formula  symmetry  theory  average volume per atom [Å³/atom]
Ti2Al  Cmcm  HSE06 hybrid DFT  16.4